Computed values

rev-vdW-DF2 run on Al(CH3CH(CH2)CH3)(CH2CHCH2) adsorbed on Al/Rh-terminated RhAl(110) (remark: this method missed its lab check) finished: energy of formation from Al(s), CH4(g) and H2(g) = 3.45 eV